Computed values

Formula & Space group & Case & Functional & Remark & Calculated energy band gap [eV] \\
\hline
ScNi$_{5}$Al$_{4}$ & P4/mmm, No. 123 & - & HISS+SOC & - & 0.00 \\
VPd2Au & P4/mmm & -0.75% uniaxial strain along [100] & HISS+SOC & - & 0.00 \\
Ga$_{6}$P$_{3}$As$_{2}$Sb & Pmm2, No. 25 & - & r2SCAN & - & 1.01 \\
Cs$_{2}$ZnO$_{2}$ & Ibam, No. 72 & - & GW (G₀W₀@r2SCAN) & - & 3.54 \\
CsAuF$_{6}$ & R$\bar{3}$m, No. 166 & (0001) in-plane biaxial strain of -1% & PBEsol+D3(BJ) & - & 2.08 \\
Ga2B5N6P & R3m & - & HSE12s & doubtful & 0.41 \\
NaLiSrSiO$_{4}$ & I$\bar{4}$, No. 82 & (001) in-plane biaxial strain of -1% & GW (G₀W₀@PBE) & - & 7.09 \\
LiO$_{8}$ & C2, No. 5 & (001) in-plane biaxial strain of -1.6% & HSEsol & - & 0.00 \\